With r2SCAN+SOC, we obtain for HfCuAl2 (P4/mmm) a DOS within ~0.4 eV of EF of 0.348 states/eV per atom.
With PBEsol, we obtain for Zr substituting for Sr (8-fold site) in Sr5In3 (Fmmm) (1 in 20) a DOS within ~0.4 eV of EF of 1.058 states/eV per atom.
Calculations on substitutional Zr on the Ti site (ZrTi) (8-fold site) in Ti5NiSb3 (No. 193) (1/20 substitution) with r2SCAN+SOC yield a DOS within ~0.4 eV of EF of 0.723 states/eV per atom.
Calculations on substitutional Cu on the Co site (CuCo) (next to 4 B, 2 Co and 9 Fe) in Fe3Co4NiB4 (No. 38) (1/12 substitution) with r2SCAN yield a DOS within ~0.4 eV of EF of 0.571 states/eV per atom, a spin polarization near the Fermi level of -54.87 %, a net μ_spin per cell of 36.53 μB and a largest local spin magnetic moment μ_spin of 2.585 μB.
Calculations on substitutional Ga on the Pt site (GaPt) in L1₂-ordered Pt3Ag (3.7% Ga doping) with LDA yield a DOS within ~0.4 eV of EF of 0.837 states/eV per atom.
Calculations on a neutral Y-on-Al antisite (YAl) in Y2PtAl (No. 123) (32 atoms/cell) with PBEsol yield a DOS within ~0.4 eV of EF of 0.627 states/eV per atom.
With HSE06, we obtain for substitutional Sn on the Zr site (SnZr) (15-fold site) in Zr3IrN (No. 63) (1/18 substitution) a DOS within ~0.4 eV of EF of 0.409 states/eV per atom.
Calculations on Se substituting for S (site 4 of 5) in Sn2Mo2S7Te (Cm) (1 in 28) with r2SCAN+SOC yield a DOS within ~0.4 eV of EF of 0.383 states/eV per atom.
Calculations on a neutral Ta self-interstitial (Ta_i) in TaNb5C3 (No. 146) (36 atoms/cell) with r2SCAN (remark: doubtful: the average over energy may be far from the value at the Fermi level itself, and can even change the other way) yield a DOS within ~0.4 eV of EF of 0.398 states/eV per atom.
With PBEsol, we obtain for Bi substituting for Ge in Pd3PtGe2 (C2/c) (1 in 8) a DOS within ~0.4 eV of EF of 0.293 states/eV per atom.
Calculations on a neutral Sb monovacancy (VSb) in Pd5Au2Sb (No. 12) (32 atoms/cell) with TM (remark: doubtful: the average over energy may be far from the value at the Fermi level itself, and can even change the other way) yield a DOS within ~0.4 eV of EF of 0.683 states/eV per atom.
With r2SCAN, we obtain for a neutral In monovacancy (VIn) (site 4 of 5) in MgLa3In12 (No. 123) (32 atoms/cell) a DOS within ~0.4 eV of EF of 0.455 states/eV per atom.
With PBEsol, we obtain for Ta2Au (No. 69) a DOS within ~0.4 eV of EF of 0.644 states/eV per atom.
With PBEsol, we obtain for V4W4Sn (No. 44) a DOS within ~0.4 eV of EF of 0.906 states/eV per atom and an energy relative to the composition-weighted average of V8Sn and W8Sn in their I4/mmm forms of -21.99 meV/atom.
Calculations on TiNbCo4Al2 (No. 115) with r2SCAN yield a DOS within ~0.4 eV of EF of 0.774 states/eV per atom.
With r2SCAN+rVV10, we obtain for substitutional Fe on the Ni site (FeNi) in nickel bismuthide (No. 63) (1/12 substitution) a DOS within ~0.4 eV of EF of 0.643 states/eV per atom, a spin polarization near the Fermi level of -9.86 %, a net μ_spin per cell of 3.12 μB and a largest local spin magnetic moment μ_spin of 2.915 μB.